Calculated properties

CaCdYZn (P4mm), on the lattice of CaMgYZn by HSE06 hybrid DFT -> D(E) averaged from about 0.2 eV below to about 0.2 eV above E_F 0.610 states/eV per atom, average Fermi velocity 4.683 10⁵ m/s
Y2Se2Te (Immm) by r2SCAN meta-GGA (remark: doubtful) -> harmonic mean of the directional hole effective masses 0.585 mₑ
TiFeNiAl (F-43m), +4.5% biaxial strain in the (001) plane by mBEEF -> atomic volume 12.9 Å³ per atom
Zr₆PtIn (No. 200) by GGA-PBEsol -> D(E) averaged from about 0.2 eV below to about 0.2 eV above E_F 1.137 states/eV per atom, G_VRH 46.38 GPa, Hill-averaged Young's modulus 123.6 GPa, C11 218.4 GPa, C12 74.70 GPa, C44 34.35 GPa